[HISS] an O vacancy near the interface of amorphous ZrO2 on amorphous Al2O3, 0.6 Å into the amorphous ZrO2 from interface 1 (remark: one site in one model; a lower structure may be missing; the same calculation in HSE06 missed its lab check): ε(+2/+1) − E_VBM, a-ZrO2 = 4.58 eV